Task: estimate the MACE-MPA-0 (machine-learned potential) result for La2CoNiC (P4/mmm).
Answer: average volume per atom 19.9 A^3/atom

Task: estimate the PBEsol0 result for Sc2In2GaN5 (R-3m) (remark: without LO-TO splitting).
Answer: highest Γ-point phonon frequency 681 cm-1

Q: What does MACE-MPA-0 (machine-learned potential) give for orthorhombic Mn<sub>2</sub>Ni<sub>4</sub>PtPd (Pmmm) (+1.5% (001) biaxial strain)?
A: The strain energy is 4.147 meV per atom and the mean in-plane stress σ<sub>∥</sub> (positive = tensile) is 3.357 GPa.

Task: estimate the MACE-MPA-0 (machine-learned potential) result for monoclinic ScZrFeGe<sub>2</sub> (C2/m).
Answer: ΔE<sub>f</sub> -0.68 eV atom⁻¹

Task: estimate the r2SCAN+rVV10 result for orthorhombic Ru<sub>3</sub>Co (Imm2).
Answer: D(E) averaged from about 0.2 eV below to about 0.2 eV above E<sub>F</sub> 0.928 states/eV per atom, average Fermi velocity 4.275 10⁵ m/s, spin polarization near E<sub>F</sub> -1.64 % and largest on-site spin moment 1.428 Bohr magnetons

Task: estimate the r²SCAN result for monoclinic Ga<sub>3</sub>B<sub>3</sub>P<sub>2</sub>Sb<sub>4</sub> (Cm) (remark: doubtful: the gap is so narrow that the bands may be inverted).
Answer: effective mass of electrons 0.27 m₀

Task: estimate the r2SCAN-L result for tetragonal FePt<sub>2</sub>Ni (P4/mmm) ([110]–[001] shear strain: +6.75%).
Answer: D(E) averaged from about 0.2 eV below to about 0.2 eV above E<sub>F</sub> 0.761 states/eV per atom, average Fermi velocity 3.611 10⁵ m/s, spin polarization near E<sub>F</sub> -53.81 %, largest on-site spin moment 3.223 Bohr magnetons, strain energy 20.70 meV per atom and tangential stress 7.394 GPa

Task: estimate the OFR2 result for hexagonal WCo<sub>3</sub> (P-6m2).
Answer: D(E) averaged from about 0.2 eV below to about 0.2 eV above E<sub>F</sub> 1.018 states/eV per atom, average Fermi velocity 2.970 10⁵ m/s, spin polarization near E<sub>F</sub> -38.93 % and largest on-site spin moment 1.718 Bohr magnetons